First-principles data

r2SCAN+rVV10 predicts that polar orthorhombic (Pca21) HfO$_{2}$ with Ce on 6.25% of the cation sites ((001) film at -1% biaxial strain, one quasi-random Hf30Ce2O64 cell) has an ECN of Ce of 6.7, an average bond distance of Ce to its bonded neighbors of 2.252 Å, an ECN of Hf of 6.8, an average bond distance of Hf to its bonded neighbors of 2.126 Å, an ECN of O of 3.4 and an average bond distance of O to its bonded neighbors of 2.130 Å.

r2SCAN+rVV10 gives monoclinic (P21/c) ZrO2 with Ce on 6.25% of the cation sites (clamped to the polar phase's (001) plane at -1% biaxial strain, in its own lowest orientation, one quasi-random Zr30Ce2O64 cell) an ECN of Ce of 6.6, an average bond distance of Ce to its bonded neighbors of 2.241 Å, an ECN of Zr of 6.7, an average bond distance of Zr to its bonded neighbors of 2.135 Å, an ECN of O of 3.4 and an average bond distance of O to its bonded neighbors of 2.140 Å.